DFT results

* ferroelectric Pca2_1 Hf0.5Zr0.5O2(001) film sandwiched between Ti-terminated TiN(111) electrodes under short-circuit conditions, 8 cation planes thick, ordered alloy, rock-salt TiN strained to fit the film, abrupt single-domain model, polarization counted from cubic fluorite, with Nb in place of all the outermost cations and 1/2 O added for each outermost cation at its top interface, polarized toward the top interface: r2SCAN+rVV10 (remark: not checked against measurements; the reference film became distorted at an interface) shift of the top interface's electron barrier from the stoichiometric interface's 0.94 eV